At the HSE06@PBE level, Sr<sub>2</sub>PbZrO<sub>6</sub> [Fm-3m, #225] (pressure: 7.5 GPa) shows a calculated bandgap energy of 4.81 eV. At the LDA (VWN) level, ZrMoN<sub>2</sub> [R-3m, #166] shows a calculated bandgap energy of 0.00 eV. According to GW (G0W0@PBE), cubic calcium zirconium oxide has a calculated bandgap energy of 4.97 eV. According to WC, Hf<sub>2</sub>ZrVO<sub>8</sub> [Pmm2, #25] has a calculated bandgap energy of 0.00 eV. At the DFT (PBE) level, InAlO<sub>3</sub> [Pm-3m, #221] (keeping the LaAlO<sub>3</sub> lattice) shows a calculated bandgap energy of 0.00 eV. At the HSE06@PBE level, PbCdS<sub>2</sub> [Cm, #8] (uniaxially strained by -2.25% along [001]) shows a calculated bandgap energy of 1.61 eV. At the PBE0@PBE level, yttrium orthotantalate [P-4m2, #115] shows a calculated bandgap energy of 5.06 eV. In experiments on YTaO4 (phase not stated), the optical gap is 5.0 eV (luminescence excitation spectrum). At the HSE06@PBE level, YSi<sub>2</sub>NbO<sub>8</sub> [I-4, #82] shows a calculated bandgap energy of 4.84 eV.